Simulation summary

compound	space group	functional	remark	net spin moment [μ_B/atom]
MgTi2O4	I41/a	r2SCAN+U	-	0.00
monoclinic CoAl6	C2/c	DFT (r2SCAN)	-	0.00
rhombohedral CaNi3	R-3m	DFT (r2SCAN)	the magnetic order is undecided	0.26
Li2C2N8·2H2O	P-1	r2SCAN+D4	-	0.00